Simulation summary

PET-MAD-S 1.6 (machine-learned potential) run on Rh2NiZn3 (space group P-3m1), Ga-for-Zn substitution (Ga_Zn) (next to 1 Ni, 7 Rh and 6 Zn), 1 in every 18 substituted finished: substitution energy E_sub = -0.8 eV